DFT results

With SevenNet-0 (machine-learned potential), we obtain for Ti2AlN (C2/m, #12) a volume of 13.3 Å³/atom.